{"formula": "ZnTe (F-43m) with Li on 6.25% of the Zn sites (1.1×10²¹ cm⁻³)", "case": "periodic array of neutral dopants, at the undoped r2SCAN+rVV10 lattice, no spin-orbit coupling", "xc": "LAK on r²SCAN geometries", "remark": "not checked against measurements", "Fermi level below the valence band edge (undoped host with as many holes in jellium) [eV]": 0.251}
{"formula": "Ge-substituted GaP (F-43m, P-site dopant fraction 6.25%, dopant concentration 1.5×10²¹ cm⁻³)", "case": "periodic dopants in the neutral charge state, lattice vectors of the r2SCAN-relaxed undoped host, spin-orbit effects omitted", "xc": "LAK on r²SCAN geometries", "remark": "not checked against measurements", "Fermi level below the valence band edge [eV]": 0.255, "Fermi level below the conduction band edge [eV]": 2.239}
{"formula": "Zn-substituted AlSb (F-43m, Al-site dopant fraction 6.25%, dopant concentration 1.1×10²¹ cm⁻³)", "case": "periodic dopant array, charge state q = 0, cell fixed to the undoped r2SCAN+rVV10 lattice, no SOC", "xc": "HSE06 on r²SCAN geometries", "remark": "not checked against measurements", "Fermi level below the valence band edge [eV]": 0.264, "Fermi level below the conduction band edge [eV]": 1.940}
{"formula": "cubic BN (F-43m) with C/(C+N) = 6.25% (5.3×10²¹ cm⁻³)", "case": "periodic dopants in the neutral charge state, lattice vectors of the r2SCAN-relaxed undoped host, spin-orbit effects omitted", "xc": "HSE06 on r²SCAN geometries", "remark": "not checked against measurements; the Fermi level is uncertain", "Fermi level below the valence band edge [eV]": 0.417, "Fermi level below the conduction band edge [eV]": 5.687}